Computed values

Cu2Sr2SbAs [Imma]; r²SCAN; mean distance from Sb to its 4 nearest neighbours: 2.812 Å
Al2Ga2SbP3 [Pm]; PBEsol; mean distance from Sb to its 4 nearest neighbours: 2.586 Å; mean distance from P to its 4 nearest neighbours: 2.388 Å
In3GaSb2As2 [Amm2]; PBEsol; mean distance from Sb to its 4 nearest neighbours: 2.782 Å
Al4Sb3P [Imma]; HSE06; mean distance from Sb to its 4 nearest neighbours: 2.656 Å